crystal; system; functional; remark; result
the gas-phase protolysis B(CH3)3 + HBr → BBr(CH3)2 + CH4; -; transition-state theory with Eckart tunneling on PBE0-D3(BJ)//ωB97X-D3(BJ); the same calculation in ωB97M-V missed its lab check on rates; "log10 of the rate constant in cm³ molecule⁻¹ s⁻¹ (100 °C, high-pressure limit) -21.0; log10 of the rate constant in cm³ molecule⁻¹ s⁻¹ (200 °C, high-pressure limit) -19.4; log10 of the rate constant in cm³ molecule⁻¹ s⁻¹ (300 °C, high-pressure limit) -18.3; log10 of the rate constant in cm³ molecule⁻¹ s⁻¹ (400 °C, high-pressure limit) -17.4"
gas-phase reaction MoOCl4 + SiH3OSiOSiH3 → MoO(SiCl(OSiH3)2)Cl3; "second reactant: a molecular model of a twofold Si, which is a silylene; surface modeled: silica"; transition-state theory with Eckart tunneling on PW6B95-D3(BJ)//ωB97X-D3(BJ); "not checked against measurements; overstated, as the saddle lies below the reactants"; "log10 of the rate constant in cm³ molecule⁻¹ s⁻¹ (100 °C, high-pressure limit) -9.6; log10 of the rate constant in cm³ molecule⁻¹ s⁻¹ (200 °C, high-pressure limit) -9.6; log10 of the rate constant in cm³ molecule⁻¹ s⁻¹ (300 °C, high-pressure limit) -10.0; log10 of the rate constant in cm³ molecule⁻¹ s⁻¹ (400 °C, high-pressure limit) -10.6"
homogeneous gas reaction VCl4 + H → VCl3 + HCl (abstraction by H); -; transition-state theory with Eckart tunneling on ωB97M-V//ωB97X-D3(BJ); not checked against measurements; "log10 of the rate constant in cm³ molecule⁻¹ s⁻¹ (100 °C, high-pressure limit) -11.9; log10 of the rate constant in cm³ molecule⁻¹ s⁻¹ (200 °C, high-pressure limit) -11.4; log10 of the rate constant in cm³ molecule⁻¹ s⁻¹ (300 °C, high-pressure limit) -11.1; log10 of the rate constant in cm³ molecule⁻¹ s⁻¹ (400 °C, high-pressure limit) -10.8"
gas-phase proton-transfer reaction ZrCl4 + HBr → ZrBrCl3 + HCl; -; transition-state theory with Eckart tunneling on CCSD(T)//ωB97X-D3(BJ); "the same calculation in ωB97M-V missed its lab check on rates; its basis overbinds saddles with such heavy atoms, so the barrier is probably too low"; "log10 of the rate constant in cm³ molecule⁻¹ s⁻¹ (100 °C, high-pressure limit) -16.4; log10 of the rate constant in cm³ molecule⁻¹ s⁻¹ (200 °C, high-pressure limit) -15.6; log10 of the rate constant in cm³ molecule⁻¹ s⁻¹ (300 °C, high-pressure limit) -15.0; log10 of the rate constant in cm³ molecule⁻¹ s⁻¹ (400 °C, high-pressure limit) -14.6"
the gas-phase oxygen transfer NiCl2 + N2O → NiOCl2 + N2; -; transition-state theory with Eckart tunneling on CCSD(T)//ωB97X-D3(BJ); "the same calculation in ωB97M-V missed its lab check on rates; needs a change of spin, so may be far slower; a path in another spin may be far faster; a far lower saddle may exist; its basis overbinds saddles with such heavy atoms, so the barrier is probably too low"; "log10 of the rate constant in cm³ molecule⁻¹ s⁻¹ (100 °C, quintet path, high-pressure limit) -49.4; log10 of the rate constant in cm³ molecule⁻¹ s⁻¹ (200 °C, quintet path, high-pressure limit) -41.2; log10 of the rate constant in cm³ molecule⁻¹ s⁻¹ (300 °C, quintet path, high-pressure limit) -35.8; log10 of the rate constant in cm³ molecule⁻¹ s⁻¹ (400 °C, quintet path, high-pressure limit) -32.0"
gas-phase oxidative-addition pathway from Pt(CH2CHCH2)2 + GeH4 to PtH(CH2CHCH2)2(GeH3); -; transition-state theory with Eckart tunneling on ωB97M-V//ωB97X-D3(BJ); "this method missed its lab check on rates; may be far slower at low pressure"; "log10 of the rate constant in cm³ molecule⁻¹ s⁻¹ (100 °C, high-pressure limit) -18.0; log10 of the rate constant in cm³ molecule⁻¹ s⁻¹ (200 °C, high-pressure limit) -17.0; log10 of the rate constant in cm³ molecule⁻¹ s⁻¹ (300 °C, high-pressure limit) -16.3; log10 of the rate constant in cm³ molecule⁻¹ s⁻¹ (400 °C, high-pressure limit) -15.7"
the gas-phase protolysis Ti(CH3O)F3 + CH3OH → Ti(CH3O)2F2 + HF; -; transition-state theory with Eckart tunneling on PW6B95-D3(BJ)//ωB97X-D3(BJ); the same calculation in ωB97M-V missed its lab check on rates; "log10 of the rate constant in cm³ molecule⁻¹ s⁻¹ (100 °C, high-pressure limit) -17.8; log10 of the rate constant in cm³ molecule⁻¹ s⁻¹ (200 °C, high-pressure limit) -17.1; log10 of the rate constant in cm³ molecule⁻¹ s⁻¹ (300 °C, high-pressure limit) -16.5; log10 of the rate constant in cm³ molecule⁻¹ s⁻¹ (400 °C, high-pressure limit) -16.1"
gas-phase abstraction Mo((CH3)3CN)2(N(CH3)2)2 + CH3 → Mo((CH3)3CN)2(CH3NCH2)(N(CH3)2) + CH4; -; transition-state theory with Eckart tunneling on ωB97M-V//ωB97X-D3(BJ); not checked against measurements; "log10 of the rate constant in cm³ molecule⁻¹ s⁻¹ (100 °C, high-pressure limit) -17.8; log10 of the rate constant in cm³ molecule⁻¹ s⁻¹ (200 °C, high-pressure limit) -17.0; log10 of the rate constant in cm³ molecule⁻¹ s⁻¹ (300 °C, high-pressure limit) -16.4; log10 of the rate constant in cm³ molecule⁻¹ s⁻¹ (400 °C, high-pressure limit) -16.0"
gas-phase conversion of the N,N'-dimethylacetamidinate complex Ir(Me-amd)(CO)2 to IrH(Me-amd)(OH)(CO)2 by oxidative addition of H2O; Me-amd: N,N'-dimethylacetamidinate; transition-state theory with Eckart tunneling on PW6B95-D3(BJ)//ωB97X-D3(BJ); "the same calculation in ωB97M-V missed its lab check on rates; may be far slower at low pressure"; "log10 of the rate constant in cm³ molecule⁻¹ s⁻¹ (100 °C, high-pressure limit) -36.1; log10 of the rate constant in cm³ molecule⁻¹ s⁻¹ (200 °C, high-pressure limit) -31.5; log10 of the rate constant in cm³ molecule⁻¹ s⁻¹ (300 °C, high-pressure limit) -28.3; log10 of the rate constant in cm³ molecule⁻¹ s⁻¹ (400 °C, high-pressure limit) -26.1"
gas-phase abstraction by NH2 from Ir(N,N'-dimethylacetamidinate)(CO)2, giving Ir(CH3NC(CH2)NCH3)(CO)2 + NH3; Me-amd: N,N'-dimethylacetamidinate; transition-state theory with Eckart tunneling on ωB97M-V//ωB97X-D3(BJ); not checked against measurements; "log10 of the rate constant in cm³ molecule⁻¹ s⁻¹ (100 °C, high-pressure limit) -16.9; log10 of the rate constant in cm³ molecule⁻¹ s⁻¹ (200 °C, high-pressure limit) -16.3; log10 of the rate constant in cm³ molecule⁻¹ s⁻¹ (300 °C, high-pressure limit) -15.8; log10 of the rate constant in cm³ molecule⁻¹ s⁻¹ (400 °C, high-pressure limit) -15.4"
homogeneous gas reaction Ta(CH3)3Cl2 + H → Ta(CH2)(CH3)2Cl2 + H2 (abstraction by H); -; transition-state theory with Eckart tunneling on ωB97M-V//ωB97X-D3(BJ); not checked against measurements; "log10 of the rate constant in cm³ molecule⁻¹ s⁻¹ (100 °C, high-pressure limit) -13.8; log10 of the rate constant in cm³ molecule⁻¹ s⁻¹ (200 °C, high-pressure limit) -13.0; log10 of the rate constant in cm³ molecule⁻¹ s⁻¹ (300 °C, high-pressure limit) -12.5; log10 of the rate constant in cm³ molecule⁻¹ s⁻¹ (400 °C, high-pressure limit) -12.1"
gas-phase proton-transfer reaction SiF4 + CH3C(O)OH → SiF3OC(CH3)(O) + HF; -; transition-state theory with Eckart tunneling on ωB97M-V//ωB97X-D3(BJ); "this method missed its lab check on rates; part of the path wasn't followed, so the barrier may be higher"; "log10 of the rate constant in cm³ molecule⁻¹ s⁻¹ (100 °C, high-pressure limit) -19.5; log10 of the rate constant in cm³ molecule⁻¹ s⁻¹ (200 °C, high-pressure limit) -18.4; log10 of the rate constant in cm³ molecule⁻¹ s⁻¹ (300 °C, high-pressure limit) -17.6; log10 of the rate constant in cm³ molecule⁻¹ s⁻¹ (400 °C, high-pressure limit) -17.1"
bimolecular gas-phase exchange SiCl3CH3 + Al(CH3)3 → SiCl2(CH3)2 + Al(CH3)2Cl; -; transition-state theory with Eckart tunneling on CCSD(T)//ωB97X-D3(BJ); not checked against measurements; "log10 of the rate constant in cm³ molecule⁻¹ s⁻¹ (100 °C, high-pressure limit) -28.0; log10 of the rate constant in cm³ molecule⁻¹ s⁻¹ (200 °C, high-pressure limit) -25.4; log10 of the rate constant in cm³ molecule⁻¹ s⁻¹ (300 °C, high-pressure limit) -23.6; log10 of the rate constant in cm³ molecule⁻¹ s⁻¹ (400 °C, high-pressure limit) -22.4"
oxygen-transfer redox reaction Ir(CH2CHCH2)(CO)2(g) + N2O(g) → IrO(CH2CHCH2)(CO)2(g) + N2(g); -; transition-state theory with Eckart tunneling on PBE0-D3(BJ)//ωB97X-D3(BJ); "the same calculation in ωB97M-V missed its lab check on rates; a far lower saddle may exist"; "log10 of the rate constant in cm³ molecule⁻¹ s⁻¹ (100 °C, high-pressure limit) -40.2; log10 of the rate constant in cm³ molecule⁻¹ s⁻¹ (200 °C, high-pressure limit) -34.4; log10 of the rate constant in cm³ molecule⁻¹ s⁻¹ (300 °C, high-pressure limit) -30.6; log10 of the rate constant in cm³ molecule⁻¹ s⁻¹ (400 °C, high-pressure limit) -27.9"
the gas-phase protolysis Rh(MeCp)(chd) + CH3SH → Rh(CH3S)(chd) + MeCpH; MeCpH: 1-methylcyclopentadiene, chd: 1,3-cyclohexadiene; transition-state theory with Eckart tunneling on PW6B95-D3(BJ)//ωB97X-D3(BJ); "the same calculation in ωB97M-V missed its lab check on rates; part of the path wasn't followed, so the barrier may be higher"; "log10 of the rate constant in cm³ molecule⁻¹ s⁻¹ (100 °C, high-pressure limit) -27.3; log10 of the rate constant in cm³ molecule⁻¹ s⁻¹ (200 °C, high-pressure limit) -24.7; log10 of the rate constant in cm³ molecule⁻¹ s⁻¹ (300 °C, high-pressure limit) -22.9; log10 of the rate constant in cm³ molecule⁻¹ s⁻¹ (400 °C, high-pressure limit) -21.7"
the gas-phase oxidative addition Mo(C6H6)(CO)2 + H2O → MoH(C6H6)(OH)(CO)2; -; transition-state theory with Eckart tunneling on r²SCAN-D4//ωB97X-D3(BJ); "the same calculation in ωB97M-V missed its lab check on rates; may be far slower at low pressure"; "log10 of the rate constant in cm³ molecule⁻¹ s⁻¹ (100 °C, high-pressure limit) -14.3; log10 of the rate constant in cm³ molecule⁻¹ s⁻¹ (200 °C, high-pressure limit) -14.1; log10 of the rate constant in cm³ molecule⁻¹ s⁻¹ (300 °C, high-pressure limit) -13.9; log10 of the rate constant in cm³ molecule⁻¹ s⁻¹ (400 °C, high-pressure limit) -13.7"
gas-phase abstraction Co(Me-amd)2 + H → Co(CH3NC(CH2)NCH3)(Me-amd) + H2; Me-amd: N,N'-dimethylacetamidinate; transition-state theory with Eckart tunneling on PBE0-D3(BJ)//ωB97X-D3(BJ); not checked against measurements; "log10 of the rate constant in cm³ molecule⁻¹ s⁻¹ (100 °C, high-pressure limit) -13.5; log10 of the rate constant in cm³ molecule⁻¹ s⁻¹ (200 °C, high-pressure limit) -12.9; log10 of the rate constant in cm³ molecule⁻¹ s⁻¹ (300 °C, high-pressure limit) -12.5; log10 of the rate constant in cm³ molecule⁻¹ s⁻¹ (400 °C, high-pressure limit) -12.2"
gas-phase oxidative addition Ir(Me-amd)(CO) + H2 → IrH2(Me-amd)(CO); Me-amd: N,N'-dimethylacetamidinate; transition-state theory with Eckart tunneling on r²SCAN-D4//ωB97X-D3(BJ); "the same calculation in ωB97M-V missed its lab check on rates; in ωB97M-V at 300 °C it's limited by collisions, so only an upper bound; a lower saddle may exist; overstated, as the saddle lies below the reactants; may be far slower at low pressure"; "log10 of the rate constant in cm³ molecule⁻¹ s⁻¹ (100 °C, high-pressure limit) -8.8; log10 of the rate constant in cm³ molecule⁻¹ s⁻¹ (200 °C, high-pressure limit) -8.8; log10 of the rate constant in cm³ molecule⁻¹ s⁻¹ (300 °C, high-pressure limit) -8.7; log10 of the rate constant in cm³ molecule⁻¹ s⁻¹ (400 °C, high-pressure limit) -8.7"
gas-phase insertion pathway from NbF5 + GeH2 to Nb(GeH2F)F4; -; transition-state theory with Eckart tunneling on CCSD(T)//ωB97X-D3(BJ); "the same calculation in ωB97M-V missed its lab check on rates; in ωB97M-V at 300 °C it's limited by collisions, so only an upper bound; overstated, as the saddle lies below the reactants; may be far slower at low pressure; its basis overbinds saddles with such heavy atoms, so the barrier is probably too low"; "log10 of the rate constant in cm³ molecule⁻¹ s⁻¹ (100 °C, high-pressure limit) -9.5; log10 of the rate constant in cm³ molecule⁻¹ s⁻¹ (200 °C, high-pressure limit) -9.5; log10 of the rate constant in cm³ molecule⁻¹ s⁻¹ (300 °C, high-pressure limit) -9.4; log10 of the rate constant in cm³ molecule⁻¹ s⁻¹ (400 °C, high-pressure limit) -9.5"
gas-phase oxidative addition Rh(EtCp) + CH4 → RhH(EtCp)(CH3); -; transition-state theory with Eckart tunneling on ωB97M-V//ωB97X-D3(BJ); "this method missed its lab check on rates; needs a change of spin, so may be far slower; may be far slower at low pressure; a path in another spin may be far faster"; "log10 of the rate constant in cm³ molecule⁻¹ s⁻¹ (100 °C, singlet path, high-pressure limit) -15.0; log10 of the rate constant in cm³ molecule⁻¹ s⁻¹ (200 °C, singlet path, high-pressure limit) -14.7; log10 of the rate constant in cm³ molecule⁻¹ s⁻¹ (300 °C, singlet path, high-pressure limit) -14.5; log10 of the rate constant in cm³ molecule⁻¹ s⁻¹ (400 °C, singlet path, high-pressure limit) -14.3"
gas-phase proton-transfer reaction SiF4 + (CH3)2NNH2 → SiF3NHN(CH3)2 + HF; -; transition-state theory with Eckart tunneling on r²SCAN-D4//ωB97X-D3(BJ); the same calculation in ωB97M-V missed its lab check on rates; "log10 of the rate constant in cm³ molecule⁻¹ s⁻¹ (100 °C, high-pressure limit) -27.6; log10 of the rate constant in cm³ molecule⁻¹ s⁻¹ (200 °C, high-pressure limit) -24.8; log10 of the rate constant in cm³ molecule⁻¹ s⁻¹ (300 °C, high-pressure limit) -23.0; log10 of the rate constant in cm³ molecule⁻¹ s⁻¹ (400 °C, high-pressure limit) -21.7"
gas-phase proton-transfer reaction GeH2(OH)2 + H2O → GeH(OH)3 + H2; -; transition-state theory with Eckart tunneling on PBE0-D3(BJ)//ωB97X-D3(BJ); the same calculation in ωB97M-V missed its lab check on rates; "log10 of the rate constant in cm³ molecule⁻¹ s⁻¹ (100 °C, high-pressure limit) -33.1; log10 of the rate constant in cm³ molecule⁻¹ s⁻¹ (200 °C, high-pressure limit) -29.1; log10 of the rate constant in cm³ molecule⁻¹ s⁻¹ (300 °C, high-pressure limit) -26.4; log10 of the rate constant in cm³ molecule⁻¹ s⁻¹ (400 °C, high-pressure limit) -24.5"
the gas-phase oxidative addition Mo(CH2CHCHCH2)2 + NH3 → MoH(CH2CHCHCH2)2(NH2); -; transition-state theory with Eckart tunneling on PBE0-D3(BJ)//ωB97X-D3(BJ); "the same calculation in ωB97M-V missed its lab check on rates; needs a change of spin, so may be far slower; another path, which needs no crossing of spins, may set the rate; may be far slower at low pressure"; "log10 of the rate constant in cm³ molecule⁻¹ s⁻¹ (100 °C, singlet path, high-pressure limit) -17.2; log10 of the rate constant in cm³ molecule⁻¹ s⁻¹ (200 °C, singlet path, high-pressure limit) -16.8; log10 of the rate constant in cm³ molecule⁻¹ s⁻¹ (300 °C, singlet path, high-pressure limit) -16.5; log10 of the rate constant in cm³ molecule⁻¹ s⁻¹ (400 °C, singlet path, high-pressure limit) -16.2"
gas-phase insertion pathway from RhCl3 + SiHCl to Rh(SiHCl2)Cl2; -; transition-state theory with Eckart tunneling on CCSD(T)//ωB97X-D3(BJ); "the same calculation in ωB97M-V missed its lab check on rates; in ωB97M-V at 300 °C it's limited by collisions, so only an upper bound; a ground state's spin is unsure; overstated, as the saddle lies below the reactants; may be far slower at low pressure; its basis overbinds saddles with such heavy atoms, so the barrier is probably too low"; "log10 of the rate constant in cm³ molecule⁻¹ s⁻¹ (100 °C, high-pressure limit) -9.5; log10 of the rate constant in cm³ molecule⁻¹ s⁻¹ (200 °C, high-pressure limit) -9.5; log10 of the rate constant in cm³ molecule⁻¹ s⁻¹ (300 °C, high-pressure limit) -9.4; log10 of the rate constant in cm³ molecule⁻¹ s⁻¹ (400 °C, high-pressure limit) -9.4"
gas-phase ligand exchange Ni(Me-amd)2 + SiH2Cl2 → Ni(Me-amd)Cl + SiH2ClN(C(CH3)(NCH3))(CH3); Me-amd: N,N'-dimethylacetamidinate; transition-state theory with Eckart tunneling on PW6B95-D3(BJ)//ωB97X-D3(BJ); "not checked against measurements; spin-contaminated; part of the path wasn't followed, so the barrier may be higher; needs a change of spin, so may be far slower; overstated, as the saddle lies below the reactants"; "log10 of the rate constant in cm³ molecule⁻¹ s⁻¹ (100 °C, singlet path, high-pressure limit) -12.4; log10 of the rate constant in cm³ molecule⁻¹ s⁻¹ (200 °C, singlet path, high-pressure limit) -13.1; log10 of the rate constant in cm³ molecule⁻¹ s⁻¹ (300 °C, singlet path, high-pressure limit) -13.4; log10 of the rate constant in cm³ molecule⁻¹ s⁻¹ (400 °C, singlet path, high-pressure limit) -13.6"
bimolecular gas-phase exchange TaH2I3 + AlH3 → TaH3I2 + AlH2I; -; transition-state theory with Eckart tunneling on PBE0-D3(BJ)//ωB97X-D3(BJ); "not checked against measurements; in ωB97M-V at 300 °C it's limited by collisions, so only an upper bound; overstated, as the saddle lies below the reactants; the pair may be trapped as a complex"; "log10 of the rate constant in cm³ molecule⁻¹ s⁻¹ (100 °C, high-pressure limit) -9.4; log10 of the rate constant in cm³ molecule⁻¹ s⁻¹ (200 °C, high-pressure limit) -9.4; log10 of the rate constant in cm³ molecule⁻¹ s⁻¹ (300 °C, high-pressure limit) -9.3; log10 of the rate constant in cm³ molecule⁻¹ s⁻¹ (400 °C, high-pressure limit) -9.3"
gas-phase protolysis Ti(CH3)2Cp2 + CH3OH → Ti(CH3O)(CH3)Cp2 + CH4; -; transition-state theory with Eckart tunneling on ωB97M-V//ωB97X-D3(BJ); this method missed its lab check on rates; "log10 of the rate constant in cm³ molecule⁻¹ s⁻¹ (100 °C, high-pressure limit) -26.0; log10 of the rate constant in cm³ molecule⁻¹ s⁻¹ (200 °C, high-pressure limit) -23.8; log10 of the rate constant in cm³ molecule⁻¹ s⁻¹ (300 °C, high-pressure limit) -22.3; log10 of the rate constant in cm³ molecule⁻¹ s⁻¹ (400 °C, high-pressure limit) -21.2"
silylation channel of the gas-phase ScCl3 + Si2Cl6 reaction leading to Sc(SiCl3)Cl2 + SiCl4; -; transition-state theory with Eckart tunneling on r²SCAN-D4//ωB97X-D3(BJ); not checked against measurements; "log10 of the rate constant in cm³ molecule⁻¹ s⁻¹ (100 °C, high-pressure limit) -26.0; log10 of the rate constant in cm³ molecule⁻¹ s⁻¹ (200 °C, high-pressure limit) -23.8; log10 of the rate constant in cm³ molecule⁻¹ s⁻¹ (300 °C, high-pressure limit) -22.3; log10 of the rate constant in cm³ molecule⁻¹ s⁻¹ (400 °C, high-pressure limit) -21.2"
gas-phase proton-transfer reaction MoF5 + H2O2 → Mo(OOH)F4 + HF; -; transition-state theory with Eckart tunneling on PW6B95-D3(BJ)//ωB97X-D3(BJ); the same calculation in ωB97M-V missed its lab check on rates; "log10 of the rate constant in cm³ molecule⁻¹ s⁻¹ (100 °C, high-pressure limit) -15.1; log10 of the rate constant in cm³ molecule⁻¹ s⁻¹ (200 °C, high-pressure limit) -15.0; log10 of the rate constant in cm³ molecule⁻¹ s⁻¹ (300 °C, high-pressure limit) -14.9; log10 of the rate constant in cm³ molecule⁻¹ s⁻¹ (400 °C, high-pressure limit) -14.8"
gas-phase proton-transfer reaction IrClF5 + HCl → IrCl2F4 + HF; -; transition-state theory with Eckart tunneling on r²SCAN-D4//ωB97X-D3(BJ); "the same calculation in ωB97M-V missed its lab check on rates; one step's saddle wasn't found in DFT; strong spin-orbit coupling is left out"; "log10 of the rate constant in cm³ molecule⁻¹ s⁻¹ (100 °C, high-pressure limit) -30.2; log10 of the rate constant in cm³ molecule⁻¹ s⁻¹ (200 °C, high-pressure limit) -26.3; log10 of the rate constant in cm³ molecule⁻¹ s⁻¹ (300 °C, high-pressure limit) -23.8; log10 of the rate constant in cm³ molecule⁻¹ s⁻¹ (400 °C, high-pressure limit) -22.0"
the gas-phase protolysis Al(CH3)(OH)Cl + H2O → Al(OH)2Cl + CH4; -; transition-state theory with Eckart tunneling on r²SCAN-D4//ωB97X-D3(BJ); the same calculation in ωB97M-V missed its lab check on rates; "log10 of the rate constant in cm³ molecule⁻¹ s⁻¹ (100 °C, high-pressure limit) -10.7; log10 of the rate constant in cm³ molecule⁻¹ s⁻¹ (200 °C, high-pressure limit) -11.3; log10 of the rate constant in cm³ molecule⁻¹ s⁻¹ (300 °C, high-pressure limit) -11.6; log10 of the rate constant in cm³ molecule⁻¹ s⁻¹ (400 °C, high-pressure limit) -11.8"
the gas-phase ligand exchange TaF5 + BBr3 → TaBrF4 + BBr2F; -; transition-state theory with Eckart tunneling on PBE0-D3(BJ)//ωB97X-D3(BJ); "not checked against measurements; part of the path wasn't followed, so the barrier may be higher; overstated, as the saddle lies below the reactants"; "log10 of the rate constant in cm³ molecule⁻¹ s⁻¹ (100 °C, high-pressure limit) -14.7; log10 of the rate constant in cm³ molecule⁻¹ s⁻¹ (200 °C, high-pressure limit) -14.8; log10 of the rate constant in cm³ molecule⁻¹ s⁻¹ (300 °C, high-pressure limit) -14.8; log10 of the rate constant in cm³ molecule⁻¹ s⁻¹ (400 °C, high-pressure limit) -14.7"